low quartz (silica), Oᵢ defect, charge -1, spin 1/2, about C1 symmetry, nucleus: O with 2 Si at 1.60 Å, 2.73 Å from the atom with the most spin
functional: DD-PBE0 on HSE06 geometries
¹⁷O A_iso: -6.35 MHz
anisotropic ¹⁷O hyperfine coupling constant b (A∥ = a + 2b): -1.59 MHz
eQV_zz/h at the ¹⁷O nucleus: -5.76 MHz
∫(ρ↑ − ρ↓) dV over the atom's Voronoi cell: 0.008 electrons

wurtzite GaN (P63mc), vacancy of N next to interstitial H, charge 0, Cs symmetry, local vibrational mode: the highest of 3, an asymmetric Ga-H-Ga stretch
functional: DFT (r2SCAN)
remark: rough, as the stretch pulls hard on its neighbours
mode frequency (harmonic): 1788 1/cm
harmonic LVM frequency ω after D-for-H substitution at the defect: 1276 1/cm

CH₂-bridged OSG (SiCOH) with CH₂ at 25% of the bridging sites (modeled as Si₃₂C₁₆O₄₈H₃₂), reaction Si-O + H2 → Si-H + H-O of one molecule with one Si-O bond, attack on Si bonded to 4 O, cleaving one 1.62 Å bond to O that bridges 2 Si at 162°, site chosen for low product energy
functional: r²SCAN+rVV10
remark: not checked against measurements; the glass is a bond-switching model
reactant complex energy with respect to the isolated molecule and the empty glass: -0.08 eV

reaction Mo((CH3)3CN)2(C2H5)Cl* + H* → Mo((CH3)3CN)2Cl* + C2H6* on Mo(110)
functional: harmonic transition-state theory on rev-vdW-DF2
remark: this method missed its lab check on barriers; a bond is so stretched that an adsorbate may be little more than its pieces; the barrier may be far too high, as the path may not begin at the reactant's lowest pose
base-10 logarithm of the per-site forward rate constant in s⁻¹ at 200 °C and unit coverages: 1.2
base-10 logarithm of the per-site forward rate constant in s⁻¹ at 300 °C and unit coverages: 3.2
base-10 logarithm of the per-site forward rate constant in s⁻¹ at 400 °C and unit coverages: 4.6

Ru(0001) (clean surface), Ru atom (in C9H9O3Ru; bonded to 7 C) of the adsorbed product of the step Ru(dmbd)(CO)3 → C9H9O3Ru* + H* (Ru(dmbd)(CO)3 dissociates at a C-H bond of one of the diene's methyls; dmbd = 2,3-dimethylbutadiene), at a coverage of 0.99/nm²
functional: r²SCAN ΔSCF on r²SCAN+rVV10 geometries
remark: not checked against measurements; the product may have lower forms; a charge-transfer final state, so the main line may lie higher; less sure for a transition metal in a compound
core-level Ru 3d5/2 binding-energy shift (relative to Ru bonded to 7 C in gaseous Ru(dmbd)(CO)3, after adding the adsorbate-free surface's work function): -1.08 eV
final-state (screening) part of the Ru 3d5/2 shift (relative to Ru bonded to 7 C in gaseous Ru(dmbd)(CO)3, after adding the adsorbate-free surface's work function): -2.24 eV

fluorinated α-Al2O3(1-102), with 8.2 terminal F and 8.2 bridging F per nm², surface O atom (bonded to 4 Al; 2.4 Å below the surface's top heavy atom; one of 10 alike)
functional: HSE06 ΔSCF on r²SCAN+rVV10 geometries
remark: its lab check passed, but had no case like this; the surface is metastable, as it has a lower form
E_B(O 1s) (E_vac = 0, calibrated to one experimental line): 541.42 eV
O 1s BE shift from the substrate signal: 0.21 eV

an isolated pair of neutral Cl and Ti atoms, lowest electronic state found, head-on collision, by centre-of-mass energy
functional: scalar-relativistic ωB97M-V
remark: not checked against measurements
distance of closest approach at 1 eV: 1.640 angstrom
distance of closest approach at 3 eV: 1.575 angstrom
distance of closest approach at 10 eV: 1.428 angstrom
distance of closest approach at 30 eV: 1.215 angstrom
distance of closest approach at 100 eV: 0.933 angstrom
distance of closest approach at 300 eV: 0.708 angstrom

B4 zinc oxide, (Hᵢ–Hᵢ) defect complex, charge 0, C3v symmetry, local vibrational mode: the 2nd highest of 3, mainly a rattling of the whole H2 molecule, 2-fold degenerate
functional: PBEsol at r²SCAN's lattice
mode frequency (harmonic): 914 1/cm

a shorted capacitor of tetragonal (P4mm) BaTiO3 (001) between RuO2-ended SrRuO3(001) electrodes, 17 cation planes thick, ending in BaO, cubic perovskite SrRuO3 strained to fit the film, abrupt single-domain model
functional: PBEsol with a finer k-mesh on r²SCAN+rVV10 geometries
remark: the same calculation in HSE06 missed its lab check; sensitive to spin; a band edge may be pinned at the Fermi level
electron SBH at the interface on the tail side of the polarization vector: 0.79 eV
Schottky barrier for electrons Φ_Bn (P toward the contact): 0.11 eV
φ_Bp at the interface where P points from the electrode into the film: 1.01 eV
Schottky barrier for holes Φ_Bp (P toward the contact): 1.70 eV

dissociation of adsorbed CF into C* and F* on W(110)
functional: r²SCAN+rVV10//rev-vdW-DF2
remark: the same calculation in rev-vdW-DF2 missed its lab check
barrier height from the adsorbed reactant to the transition state: 0.76 eV

Ge-doped antipolar o-Hf₀.₅Zr₀.₅O₂ (Pbca) with Ge on 3.12% of cation sites and 1.56% of O sites vacant without charge compensation, 0 GPa, Zr₁₆Hf₁₅GeO₆₃ quasirandom supercell, single configuration
functional: r²SCAN+rVV10
effective coordination number (ECN) of Ge: 3.4
average first-shell bond length of Ge: 2.022 angstrom
effective coordination number (ECN) of Hf: 6.7
average first-shell bond length of Hf: 2.128 angstrom
effective coordination number (ECN) of Zr: 6.8
average first-shell bond length of Zr: 2.148 angstrom

attack by HF₂⁻(aq) on the SiON model cluster Si(NH₂)₃-OSiH₃ with rupture of the Si–O bond, 3 additional explicit H₂O, etchant at 1 mol L⁻¹, alternative pathway (associative) rather than the lowest found
functional: r²SCAN-D4/SMD//B3LYP-D4
remark: this method missed its lab check
Gibbs free energy barrier at 25 °C (largest rise from the reactants or any preceding minimum): 90.8 kJ/mol

carbon (C) (Fd-3m), Ti(C) defect, charge q = 0, n_def = 1×10²⁰ cm⁻³
functional: HSE06 (partly with r²SCAN force constants) + T-matrix and Boltzmann transport
remark: the same calculation in r2SCAN missed its lab check; from a small supercell, whose images affect the defect strongly
defect contribution to the mean phonon scattering rate at 4 THz: 0.89 ns⁻¹
defect contribution to the mean phonon scattering rate at 6 THz: 11 ns⁻¹
defect contribution to the mean phonon scattering rate at 8 THz: 210 ns⁻¹
defect contribution to the mean phonon scattering rate at 12 THz: 170 ns⁻¹
defect contribution to the mean phonon scattering rate at 16 THz: 150 ns⁻¹
defect contribution to the mean phonon scattering rate at 24 THz: 140 ns⁻¹

Ru₂Si (Pnma), Ru-rich by 0.2 at.%
functional: PBEsol + dilute-defect thermodynamics
remark: the same calculation in r2SCAN missed its lab check on diffusion in compounds; a lower path may exist
total effective activation energy Q_b for diffusion parallel to the b axis by the Ru antisite/vacancy defect pair at 300 °C, sum of formation and migration terms: 5.30 eV
total effective activation energy Q_b for diffusion parallel to the b axis by the Si antisite/vacancy defect pair at 300 °C, sum of formation and migration terms: 5.27 eV
Q_eff for b-axis diffusion via divacancies at 300 °C, E_f + E_m: 5.39 eV
apparent activation energy for b-axis diffusion at 300 °C, Si interstitial mechanism, formation plus migration: 4.67 eV

HfZrO4 (Pc), Mg on Hf's site, net spin 1 μB at charge -1 and 0 μB at charge -2
functional: hybrid DFT (HSE06)
remark: one charge is never the lowest (negative U); the host also self-traps holes; such energies were too low in their lab check
E_opt (vertical), hole photoionization to the valence band from charge -1: 2.51 eV

TiSi₂(131) surface step TiCl₃(ad) → TiCl₂(ad) + Cl(ad) (Strukturbericht C54, Si/Ti-terminated, cell edges a < b < c)
functional: RPBE//rev-vdW-DF2
barrier height from the adsorbed reactant to the transition state: 0.88 eV

H interstitial in an amorphous Ga-Zn mixed oxide (Ga:Zn = 1:2 by moles of metal), averaged over sites
functional: hybrid DFT (HSE06)
remark: a learned potential made the glass; not checked against measurements
smallest single-jump barrier for the proton to move to another O, charge +1: 0.62 eV

amorphous InGaZnO4 of low density (4.75 g/cm³), Ga atom (bonded to 4 O at 1.78 to 1.91 Å), defect-free, quenched sample 8
functional: r²SCAN with semicore states
remark: such values missed their lab check; a learned potential made the glass
⁷¹Ga NMR quadrupolar coupling parameter C_Q: 29.3 MHz

the aqueous conversion of [Zn(NH3)2(H2O)4]²⁺ (octahedral, singlet) to [Zn(NH3)2(H2O)3]²⁺ (trigonal bipyramidal, singlet), balanced by liquid water
functional: PBE0-D3(BJ)/SMD//B3LYP-D4 with no outer waters
remark: not checked against measurements
standard Gibbs free energy change at 25 °C: -10.3 kJ/mol

ZrO₂:Ge (Pca2₁, Ge on 6.25% of cation sites), in-plane cell vectors of the polar phase's (001) plane scaled by +3% biaxial strain, own orientation of lowest energy, one special quasi-random Zr₃₀Ge₂O₆₄ cell
functional: DFT (LDA)
remark: not checked against measurements
computed band-gap energy (counting any defect levels): 3.72 eV

amorphous multicomponent oxide with In, Ga and Zn cations in a mole ratio of 1:1:4, Zn atom (bonded to 4 O; 2.73 Å from the defect) at interstitial H (charge +1; as a hydroxyl; nearest metals Zn at 2.4 Å, Ga at 2.5 Å, Zn at 2.7 Å, Zn at 2.7 Å and Zn at 2.7 Å)
functional: DFT (r2SCAN)
remark: such values missed their lab check; a learned potential made the glass; includes a lasting rearrangement of the glass
C_Q (e²qQ/h) of ⁶⁷Zn: 26.9 MHz
quadrupole asymmetry parameter η: 0.85

rutile-type TiO₂ with 1 substitutional Bi on the Ti sublattice and 1 interstitial H per 8-formula-unit cell, energetically most favorable arrangement found, no external stress, P1 space group, axes of the rutile parent cell with a ≤ b, single-domain fixed-cell response at 0 K
functional: DFT (LDA)
remark: the same calculation in r2SCAN+rVV10 missed its lab check; the cell is polar, so this may be a frozen ferroelectric's response; undoped rutile TiO2 comes out much too soft
c-axis relative permittivity between −1 and +1 MV/cm: 74.3
field-induced polarization at 1 MV/cm along c (stiffer field polarity): 6.48 μC/cm2
dielectric energy density at 1 MV/cm along the stiffer of the ±c directions: 3.23 J/cm³
induced polarization at 1 MV/cm in the softer direction along the c axis: 6.50 μC/cm2
ESD at 1 MV/cm (along c, softer polarity): 3.24 J/cm³

bixbyite indium oxide (Ia-3), La(In) defect, neutral defect on the C2 indium site
functional: hybrid DFT (HSE06)
on-site force constant of La along the softest direction: 12.6 eV/Å²
intermediate principal on-site spring constant k_mid of lanthanum: 16.5 eV/Å²
on-site force constant of La along the stiffest direction: 19.5 eV/Å²

oxygen vacancy (V_O) close to the interface between amorphous SiO₂ and amorphous InGaZnO₄ (model 2), 5.7 Å deep in a-SiO₂, measured from interface 1
functional: TASK
remark: one site in one model; one charge is only metastable; the same calculation in HSE06 missed its lab check
(+1/0) charge transition level above the a-InGaZnO₄ VBM: -0.20 eV

isolated slab with 12 metal-atom layers built from bulk ferroelectric Pca21 HfO₂ in the (011) orientation, 3 adsorbed H₂O per face in a 37 Å² cell, negative face given 1 H⁺ taken from the positive face, polar direction c
functional: one-shot HSE06 on r²SCAN+rVV10 orbitals and geometries
remark: not checked against measurements
E_surf (mean of both faces, relative to the crystal and free H2O at 0 K): -0.07 J/m²
formation energy relative to monoclinic P21/c bulk and gas-phase H₂O at 0 K: 57.6 meV per cation
bulk energy of the parent phase with respect to monoclinic P21/c bulk: 71.9 meV per cation
E_ads(H₂O) per cell vs. the bare slab (negative = favourable): -9.409 eV

ionizing collision of an electron with a free NH₂I molecule producing NH₂ + I⁺ + 2e
functional: B2GP-PLYP-D3(BJ)//ωB97X-D3(BJ)
remark: not checked against measurements
0 K thermochemical limit for the reaction: 12.00 eV

β-silicon nitride, La(Si) defect, q = -1, La relaxed into a vacancy–La_i-like complex, phonon–electron scattering omitted, n_def = 1 × 10^20 cm^-3, directional avg.
functional: PBEsol (partly with r²SCAN force constants) + T-matrix and Boltzmann transport
remark: the same calculation in r2SCAN missed its lab check on dopants that give free carriers; this method makes the pure crystal's conductivity far too high
LTC at 300 K with the defect modelled solely by its mass difference ΔM: 66.7 W m⁻¹ K⁻¹

dissociation of adsorbed SiHCl₃ into SiHCl₂* and Cl* on Si-terminated Mo₅Si₃(110)
functional: rev-vdW-DF2
remark: not checked against measurements
ΔE of reaction with adsorbates at infinite separation: -2.00 eV

S substituting for Mo at the coincidence interface of tetragonal MoSi2(110) with two sheets of graphene, one solute atom per 0.71 nm², matched at 4:13 surface cells, rotated by 13.9°, graphene strained by 2.1% and 1.8%
functional: r²SCAN+rVV10
remark: not checked against measurements; an idealized interface, with no sites tried inside the graphene
free surface segregation energy, bulk MoSi₂ substitutional site → MoSi₂ fracture surface (negative when surface-bound): -6.55 eV

aqueous cleavage of the Si-O bond of Si(OH)3-OAl(OH)3⁻ (a cluster model of a silicate of Al) by H3PO4, 3 additional explicit H₂O, etchant at 1 mol L⁻¹, associative reaction path
functional: LC-ωPBE-D3(BJ)/SMD//B3LYP-D4
remark: this method missed its lab check; the metal has fewer neighbors than in many solids, so may react far more easily than its film; the metal may hold too few waters; forms with a further bridge, which can be much lower, were left out
Gibbs free energy barrier at 25 °C (largest rise from the reactants or any preceding minimum): 74.3 kJ/mol
lg(k/s⁻¹) per bond from Eyring theory at 25 °C and c(etchant) = 1 mol/L: -0.2

bare, unpassivated (100) TiN, O atom (bonded to C, and to Ti of the surface) of intact adsorbed MeCHO, at a coverage of 0.86/nm²
functional: PBEsol ΔSCF on r²SCAN+rVV10 geometries
remark: its lab check passed, but had no case like this
Fermi-referenced O 1s XPS binding energy calibrated to a single measured peak: 530.60 eV

bare Cu(111) slab, full inhibitor layer of butyl(dimethylamino)dimethylsilane (bound by SiMe2(nBu)(NMe2) → SiC8H20N* + ½ H2), 1.48 nm² slab cell, inhibitor loading 1.3 molecules/nm²
functional: r²SCAN+rVV10
mean d_C-Cu at the adsorbate-surface interface: 2.25 angstrom
mean d_N-Cu at the adsorbate-surface interface: 2.27 angstrom
average Bader charge on each molecule's largest adsorbed fragment: -0.42 e
Δμ_z of the cell relative to the uninhibited surface, with z along the outward normal and positive meaning positive end outward: 1.24 e Å